At the r2SCAN+U level, CuNb2O6 (P222) shows a calculated least direct gap of 1.75 eV.

At the r²SCAN level, Zr4O5N2 (P1) shows a formation energy of -3.08 eV/atom.

At the r²SCAN level, the (100) surface plane of IrSiS (P2₁/c, monoclinic) shows a surface energy of 1.18 J/m2.

At the r²SCAN level, Ca₂YCu₂Si₂Se (R3̄m, rhombohedral) (spin-orbit: if heavy) shows a resistivity at 300 K of a square wire 8 nm wide in r2SCAN, with any correction for spin-orbit coupling of 30.6 μΩ cm.

According to r²SCAN, the (10-2) surface of Bi2Si2O7 (P21/c) has a surface energy of 0.35 J/m2.

According to r²SCAN, the (114) surface plane of Y₂Au₆In (I4/mmm, tetragonal) has a surface energy of 0.90 J/m2.

At the r2SCAN+rVV10 level, LiSi₃As₃ (C2/m, monoclinic) shows a density of 3.19 g/cm³, an energy above competing phases of 20 meV/atom and a cohesive energy of 3.84 eV/atom.

At the r²SCAN level, Ni₃Pd₅ (P4/mmm, tetragonal) shows a magnetic moment of 0.56 μB/atom.

At the r²SCAN level, CrB-type NbB shows a density of 7.54 g/cm³, an energy above competing phases of -49 meV/atom, a cohesive energy of 7.14 eV/atom and a states at Fermi level of 0.23 per eV per atom. In experiments on NbB (Cmcm), the density is 7.5 g/cm³.

According to HSE06, Cs₂Hg₂ZnSnSb₄ (Pmn2₁, orthorhombic) has a magnetic moment of 0.00 μB/atom.

According to r²SCAN, the (022̄1) surface plane of PbTa₂O₆ (R3̄m, rhombohedral) has a surface energy of 1.14 J/m2.

According to phonons alone in PBEsol, at 300 K, ErHgTl (P6₃mc, hexagonal) has a mean free path of electrons at 300 K of 15.1 nm.

According to HSE06, InAl₂BiSb₂ (Imm2, orthorhombic) has a calculated band gap of 0.81 eV.

At the r²SCAN level, Ti₃MnFe₈Ga₄ (P4mm, tetragonal) (remark: the magnetic order is undecided) shows a magnetic moment of 0.32 μB/atom.

At the r2SCAN+rVV10, from the Fermi surface level, Sn₃SbAs₂ (I4/mmm, tetragonal) shows a mean plasma frequency of 8.18 eV.

According to r2SCAN+rVV10, Li₁₅Mg₉Pd₁₁AgSn₁₂ (P3m1, trigonal) (wavelength: 633, thickness: 10) has a redness a* of 57, a yellowness b* of -17, a chroma C* of 60, a share of sunlight that a flat surface absorbs of 32 %, a transmittance of daylight through a film 10 nm thick of 82 % and a width of the hyperbolic range of photon energy of 0.00 eV.